Simulation summary

Calculations on InGaZnO4 (space group R3m) with 4% Sn substitution on the Zn sublattice (4.9×10²⁰ cm⁻³) (fixed cell of the undoped crystal (r2SCAN), separate Ga and Zn layers, periodic neutral dopants, 3m site) with r2SCAN (remark: not checked against measurements) yield an average bond length around Sn of 2.013 Å, a smallest first-neighbour distance around tin of 2.012 Å, a maximum Sn–ligand bond length of 2.014 Å, a magnitude of the Sn off-centring from the lattice site of 0.06 Å and an average first-nearest-neighbor (1NN) distance at the host site prior to substitution of 1.987 Å.